Q: What does r2SCAN give for the (100) face of tetragonal NaLiSeO₄ (I4̄) (7.9 Å slab)?
A: The theoretical band gap is 4.71 eV.